We ran HSE06-D3//r2SCAN+rVV10 on Sb(NMe2)3 adsorbed on α-cristobalite SiO2(101) with 4.9 single silanols per nm² (coverage 0.61 per nm², reacted: SbC6H19N3 (with H from the surface, on O)) (remark: the same calculation in r2SCAN+rVV10 missed its lab check; other products may be lower) and found that its reactive adsorption energy from the gas (negative if exothermic) is -1.26 eV. We ran r2SCAN+rVV10 on SiHCl₃ adsorbed on the clean NiSi(010) surface, indexed in the Pnma setting with b shortest (coverage 0.89 per nm², reacted: split into SiHCl2 (on Ni and Si) and Cl (on Si), 1 Si-Cl bond opened) (remark: not checked against measurements; the thin slab distorts; the surface is metastable, as it has a lower form; other products may be lower) and found that its reactive adsorption energy from the gas (negative if exothermic) is -2.07 eV. We ran RPBE-D3//r2SCAN+rVV10 on AlMe2Cl adsorbate on Si(100)-(2×1) with every dimer atom carrying one F (coverage 0.85 per nm², reacted: split into AlCH3FCl (with F from the surface, on F) and CH3 (on Si), 1 Al-C bond opened) (remark: not checked against measurements; counts from the monomer, though the vapour can be largely dimers; other products may be lower) and found that its reactive adsorption energy from the gas (negative if exothermic) is -1.75 eV. We ran r2SCAN+rVV10 on CO₂/a-HfO₂ with 6.7 surface OH groups per nm² (coverage 0.84 per nm², reacted: CHO3 (with OH from the surface, on Hf)) (remark: not checked against measurements; one small patch, and a learned potential made the glass; other products may be lower) and found that its reactive adsorption energy from the gas (negative if exothermic) is -0.62 eV. When OH on clean Ti(0001) (coverage 0.84 per nm², reacted: split into O (on Ti) and H (on Ti), 1 O-H bond opened) is calculated with rev-vdW-DF2 (remark: the same calculation in r2SCAN+rVV10 missed its lab check; the program warned about an electronic state; other products may be lower), the reactive adsorption energy from the gas (negative if exothermic) is -7.31 eV. When O₃ adsorption on Si₀.₅Ge₀.₅(100), each dimer OH-terminated at Si and H-terminated at Ge, in an alternating (zigzag) arrangement along the row (coverage 0.82 per nm², reacted: split into 3 × O (on Si), 2 O-O bonds opened) is calculated with RPBE-D3//r2SCAN+rVV10 (remark: not checked against measurements; one random arrangement of the alloy; other products may be lower), the reactive adsorption energy from the gas (negative if exothermic) is -10.71 eV. We ran rev-vdW-DF2//r2SCAN+rVV10 on clean alpha-phase Al₂O₃(0001) substrate after PCl₃ adsorption (coverage 0.73 per nm², reacted: split into P (on O) and 3 × Cl (on Al), 3 P-Cl bonds opened) (remark: not checked against measurements; other products may be lower) and found that its reactive adsorption energy from the gas (negative if exothermic) is -4.49 eV. When SiH2(NHtBu)2 adsorbed on Mo(110), with half a layer of O in threefold hollows (2×1) (coverage 0.55 per nm², reacted: split into SiC8H21N2 (on O) and H (on Mo), 1 Si-H bond opened) is calculated with r2SCAN+rVV10 (remark: not checked against measurements; other products may be lower), the reactive adsorption energy from the gas (negative if exothermic) is -2.53 eV.